Computed values

Formula  System  Functional  Remark  Result
amorphous Si₃N₄ film surface with NH₂ and NH site densities of 4.3 and 4.3 nm⁻², respectively  reaction N-H* + MoO2Br2 → N-MoOBr2(OH)*, 10 Pa gas pressure, 1.16 nm² cell  transition-state theory on HSE06-D3(BJ)//r2SCAN+rVV10  r2SCAN+rVV10 missed its lab check on sticking probabilities; a lower path may exist; its edge-sharing tetrahedra may be unusually reactive; one patch of a glass that a learned potential made; the product can fall back, so it assumes a further step that takes 1 s; the product is barely a minimum; the slab has a lower form; with estimated vibrations  log10 of the net rate per site in s⁻¹ at 150 °C, for this reaction in the absence of competing ones -6.4; log10 of the net rate per site in s⁻¹ at 250 °C, for this reaction in the absence of competing ones -5.1; log10 of the net rate per site in s⁻¹ at 350 °C, for this reaction in the absence of competing ones -4.7; log10 of the net rate per site in s⁻¹ at 450 °C, for this reaction in the absence of competing ones -5.8
non-crystalline Al₂O₃ with 7.2 surface OH groups per square nanometer  reaction O-H* + Ru(tmm)(CO)3 → O-Ru(CO)3(tmm·H)* (Ru(tmm)(CO)3 = tricarbonyl(trimethylenemethane)ruthenium) at a full inhibitor layer of ethanol (bound by EtOH + OH* → C2H5O* + H2O; 5.4 per nm²), 10 Pa gas pressure, 1.11 nm² cell  transition-state theory on ωB97M-V//r2SCAN+rVV10  not checked against measurements; from a constrained structure, not a true saddle; one patch of a glass that a learned potential made; the final products' energy is unknown; the slab has a lower form; with estimated vibrations  log10 of the net rate per site in s⁻¹ at 150 °C, for this reaction in the absence of competing ones -50.2; log10 of the net rate per site in s⁻¹ at 250 °C, for this reaction in the absence of competing ones -40.9; log10 of the net rate per site in s⁻¹ at 350 °C, for this reaction in the absence of competing ones -34.6
non-crystalline HfO₂ with 6.7 surface OH groups per square nanometer  reaction [C2H5S]* + HfCl4 → Cl* + [C2H5S]HfCl3 at a full inhibitor layer of ethanethiol (bound by EtSH + OH* → C2H5S* + H2O; 3.3 per nm²), 10 Pa gas pressure, 1.19 nm² cell  transition-state theory on ωB97M-V//r2SCAN+rVV10  not checked against measurements; from a constrained structure, not a true saddle; in the adsorbed product the ligand only bridges to the surface; one patch of a glass that a learned potential made; the constraint may raise the top; the products lie above the transition state; with estimated vibrations  log10 of the net rate per site in s⁻¹ at 150 °C, for this reaction in the absence of competing ones -0.7; log10 of the net rate per site in s⁻¹ at 250 °C, for this reaction in the absence of competing ones 3.1; log10 of the net rate per site in s⁻¹ at 350 °C, for this reaction in the absence of competing ones 3.7
bare (111) face of copper  reaction Ru(tmm)(CO)3 → Ru(tmm)(CO)2* + CO* (Ru(tmm)(CO)3 = tricarbonyl(trimethylenemethane)ruthenium) at a full inhibitor layer of 1,3-dimethylimidazol-2-ylidene (bound by IMe → C5H7N2* + ½ H2; 3.4 per nm²), 10 Pa gas pressure, 1.48 nm² cell  transition-state theory on optB88-vdW//r2SCAN+rVV10  not checked against measurements; an unconfirmed saddle; with estimated vibrations  log10 of the net rate per site in s⁻¹ at 150 °C, for this reaction in the absence of competing ones -13.1; log10 of the net rate per site in s⁻¹ at 250 °C, for this reaction in the absence of competing ones -11.4; log10 of the net rate per site in s⁻¹ at 350 °C, for this reaction in the absence of competing ones -11.6
bare Co(0001)  reaction MoOF4 → MoF4* + O*, 0.84 nm² cell, gas at 10 Pa  transition-state theory on rev-vdW-DF2//r2SCAN+rVV10  this method missed its lab check on sticking probabilities; a higher saddle may lie on the way; a lower path may exist; a structure isn't fully relaxed; the adsorbed molecule has a nearly broken bond; the product can fall back, so it assumes a further step that takes 1 s; with estimated vibrations  log10 of the net rate per site in s⁻¹ at 150 °C, for this reaction in the absence of competing ones -0.5; log10 of the net rate per site in s⁻¹ at 250 °C, for this reaction in the absence of competing ones -2.8; log10 of the net rate per site in s⁻¹ at 350 °C, for this reaction in the absence of competing ones -4.5; log10 of the net rate per site in s⁻¹ at 450 °C, for this reaction in the absence of competing ones -5.6
bare (0001) face of ruthenium  reaction [C2H3O2]* + Ru(dmbd)(CO)3 → [C2H3O2]Ru(dmbd)(CO)2* + CO (Ru(dmbd)(CO)3 = tricarbonyl(2,3-dimethylbutadiene)ruthenium) at a full inhibitor layer of acetic acid (bound by AcOH → C2H3O2* + ½ H2; 7.6 per nm²), less one molecule per cell,, 10 Pa gas pressure, 1.57 nm² cell  transition-state theory on r2SCAN+rVV10  not checked against measurements; from a constrained structure, not a true saddle; the true top may be higher; with estimated vibrations  log10 of the net rate per site in s⁻¹ at 150 °C, for this reaction in the absence of competing ones -28.2; log10 of the net rate per site in s⁻¹ at 250 °C, for this reaction in the absence of competing ones -23.4; log10 of the net rate per site in s⁻¹ at 350 °C, for this reaction in the absence of competing ones -20.1
amorphous SiO2 with 4.1 OH per nm²  reaction O-[C3H9Si]* + TaCl5 → O-TaCl4* + [C3H9Si]Cl at a full inhibitor layer of (dimethylamino)trimethylsilane (bound by SiMe3(NMe2) + H* → SiC3H9* + C2H7N; 2.8 per nm²), 1.45 nm² cell, gas at 10 Pa  transition-state theory on r2SCAN+rVV10  not checked against measurements; an unconfirmed saddle; one patch of a glass that a learned potential made; the slab has a lower form; with estimated vibrations  log10 of the net rate per site in s⁻¹ at 250 °C, for this reaction in the absence of competing ones -9.6; log10 of the net rate per site in s⁻¹ at 400 °C, for this reaction in the absence of competing ones -7.1; log10 of the net rate per site in s⁻¹ at 550 °C, for this reaction in the absence of competing ones -5.5
bare (110) face of molybdenum  reaction Mo(NMe2)4 → Mo(NMe2)3* + NMe2* (Mo(NMe2)4 = tetrakis(dimethylamido)molybdenum) at a full inhibitor layer of acetic acid (bound by AcOH → C2H3O* + O* + ½ H2; 3.9 per nm²), less one molecule per cell,, 10 Pa gas pressure, 1.54 nm² cell  transition-state theory on optB88-vdW//r2SCAN+rVV10  not checked against measurements; each molecule is taken to wait as the bound ion; its electronic state is in doubt; the adsorbed precursor is ionized, so this holds only at about one per cell; the product can fall back, so it assumes a further step that takes 1 s; with estimated vibrations  log10 of the net rate per site in s⁻¹ at 150 °C, for this reaction in the absence of competing ones 0.9; log10 of the net rate per site in s⁻¹ at 250 °C, for this reaction in the absence of competing ones 0.2; log10 of the net rate per site in s⁻¹ at 350 °C, for this reaction in the absence of competing ones -1.4